Relaxed structures from a DFT study of Mn on Al's site in AlN (P63mc)

They can include metastable forms, forms that only their symmetry keeps from distorting, and reference structures, such as a clean host or a free molecule. Many lattices were held, and may come from another functional. Learned potentials proposed many of the starting structures, and made any amorphous part.

A supercell with the defect (79 Al, 1 Mn and 80 N atoms, charge +1, net moment 3 μB), relaxed in HSE06:
160
Lattice="-12.4285 0 0 6.2142 -5.3817 9.9579 -1.5536 13.4542 0" pbc="T T T"
Al -12.471 1.833 0.01
Al -9.309 1.814 0.008
Al -6.216 1.794 0
Al -3.123 1.803 0
Al -10.879 4.487 0.001
Al -7.765 4.486 0.003
Al -4.665 4.488 0.003
Al -1.565 4.495 0.001
Al -12.428 7.16 0
Al -9.313 7.162 0.002
Al -6.212 7.175 0.003
Al -3.108 7.177 0.002
Al -10.862 9.809 0.011
Al -1.535 9.831 0.01
Al -7.761 9.857 0.002
Al -4.656 9.866 0.003
Al -9.297 12.56 0.009
Al -3.125 12.591 0.01
N -10.865 -0.891 1.829
N -7.763 -0.899 1.896
N -4.658 -0.897 1.897
N -1.552 -0.892 1.896
N -9.32 1.798 1.897
N -6.217 1.792 1.898
N -3.111 1.795 1.898
N -0.012 1.804 1.9
N -10.877 4.483 1.901
N -7.767 4.484 1.904
N -4.663 4.485 1.904
N -1.559 4.488 1.901
N -9.318 7.169 1.904
N -6.213 7.175 1.907
N -3.107 7.177 1.903
N -0.001 7.171 1.901
N -10.871 9.851 1.902
N -7.766 9.864 1.903
N -4.657 9.868 1.903
N -1.549 9.863 1.898
Al -10.881 0.937 2.475
Al -7.765 0.899 2.492
Al -4.663 0.898 2.49
Al -1.562 0.905 2.496
Al -9.321 3.596 2.493
Al -6.214 3.587 2.491
Al -3.11 3.589 2.491
Al -0.006 3.6 2.495
Al -10.874 6.277 2.492
Al -7.764 6.277 2.495
Al -4.66 6.278 2.493
Al -1.555 6.279 2.493
Al -9.312 8.959 2.494
Al -6.211 8.969 2.492
Al -3.11 8.966 2.494
Al 0.003 8.958 2.497
Al -10.844 11.636 2.475
Al -1.576 11.647 2.478
Al -7.759 11.657 2.49
Al -4.663 11.66 2.491
N -9.331 -1.79 4.366
N -6.216 -1.792 4.388
N -3.105 -1.792 4.39
N 0.009 -1.788 4.367
N -7.77 0.897 4.386
N -4.661 0.896 4.388
N -1.554 0.898 4.389
N 1.552 0.889 4.367
N -9.322 3.587 4.392
N -6.215 3.586 4.392
N -3.106 3.586 4.391
N 0.001 3.588 4.392
N -7.764 6.28 4.403
N -4.659 6.279 4.399
N -1.553 6.279 4.395
N 1.555 6.279 4.394
N -9.322 8.971 4.393
N -6.214 8.972 4.398
N -3.106 8.972 4.395
N -0.002 8.968 4.391
Al -7.771 -0.895 4.973
Al -4.661 -0.895 4.979
Al -1.552 -0.894 4.976
Al 1.554 -0.895 4.981
Al -9.322 1.792 4.974
Al -6.214 1.79 4.978
Al -3.109 1.792 4.98
Al -0.002 1.794 4.976
Al -7.767 4.48 4.977
Al -4.659 4.478 4.975
Al -1.554 4.483 4.981
Al 1.553 4.484 4.981
Al -9.323 7.176 4.978
Al -6.209 7.178 4.974
Al -3.103 7.175 4.981
Al 0 7.173 4.981
Al -7.771 9.871 4.975
Al -4.659 9.87 4.98
Al -1.551 9.868 4.977
Al 1.55 9.867 4.974
N -6.221 -3.583 6.879
N -3.111 -3.588 6.887
N -0.004 -3.586 6.877
N 3.102 -3.584 6.873
N -7.776 -0.898 6.871
N -4.662 -0.899 6.878
N -1.551 -0.9 6.874
N 1.551 -0.896 6.875
N -6.216 1.788 6.878
N -3.106 1.788 6.879
N 0.003 1.792 6.875
N 3.103 1.794 6.875
N -7.764 4.485 6.886
N -4.658 4.475 6.88
N -1.552 4.481 6.882
N 1.556 4.485 6.881
N -9.317 7.178 6.887
N -6.205 7.18 6.898
N -3.108 7.172 6.89
N 0.002 7.175 6.882
Al -7.763 6.28 7.425
Al -4.652 6.261 7.443
Al -6.224 8.986 7.446
Al -6.22 -1.784 7.465
Al -3.107 -1.788 7.466
Al -0.001 -1.793 7.471
Al 3.103 -1.791 7.469
Al -7.772 0.896 7.464
Al -4.66 0.895 7.467
Al -1.55 0.895 7.466
Al 1.553 0.898 7.471
Al -6.211 3.577 7.465
Al -3.1 3.578 7.467
Al 0.003 3.585 7.468
Al 3.106 3.586 7.465
Al -1.548 6.273 7.466
Al 1.554 6.277 7.465
Al -3.108 8.97 7.466
Al -0.003 8.971 7.464
Al 3.099 8.978 7.463
N -1.566 -4.491 9.37
N 1.547 -4.486 9.366
N 4.649 -4.472 9.365
N -4.703 -4.44 9.382
N -6.226 -1.775 9.366
N -3.11 -1.791 9.368
N -0.002 -1.796 9.37
N 3.101 -1.789 9.368
N -4.658 0.895 9.369
N -1.547 0.893 9.368
N 1.555 0.9 9.37
N 4.655 0.902 9.366
N -6.207 3.575 9.367
N -3.095 3.572 9.369
N 0.008 3.588 9.37
N 3.117 3.599 9.369
N -4.651 6.22 9.382
N -7.742 6.289 9.377
N -1.551 6.272 9.368
N 1.569 6.28 9.368
Mn -6.193 7.188 9.91
Al 0.004 7.177 9.957
